{"formula": "non-crystalline Fe₄₀B₃₅Co₂₅", "xc": "DFT (r2SCAN)", "remark": "a learned potential made the glass", "ρ [g/cm^3]": 7.352, "average atomic coordination": 11.8, "mean nearest-neighbour bond distance [angstrom]": 2.358, "ΔEf [eV/atom]": -0.0455}